Calculated properties

a-InGaZnO4 at a low density of 5.53 g/cm³, In atom (bonded to 5 O; 3.29 Å from the defect) at an O vacancy holding two H (charge 0; as two H on metals; the missing O was bonded to 1 In, 1 Ga and 1 Zn; nearest metals Zn at 2.6 Å, In at 2.6 Å, Ga at 2.7 Å, Zn at 2.9 Å and Zn at 3.2 Å)
functional: r2SCAN
remark: not checked against measurements; a learned potential made the glass; with the core hole its sign may differ
initial-state indium 1s core-electron binding energy minus its mean value in the film without defects: -0.39 eV
initial-state In 1s core-level binding energy shift relative to the same atom in the defect-free structure: -0.12 eV

methylated amorphous SiO2 (a model of SiOCH), with 2.8 Si-CH3 and 1.4 OH per nm², (1,3-cyclohexadiene)(p-cymene)ruthenium adsorbed on a full inhibitor layer of acetic acid (bound by AcOH + OH* → C2H3O2* + H2O; 0.7 per nm²), 1.45 nm² cell
functional: r2SCAN+rVV10
remark: one patch of a glass that a learned potential made; the slab may have a lower form
min. d(H···H) between adsorbate and surface: 2.02 Å
precursor Ru height relative to the top of the undisturbed layer (highest heavy atom): 1.5 Å
net Bader charge of the adsorbed molecule: 0.02 e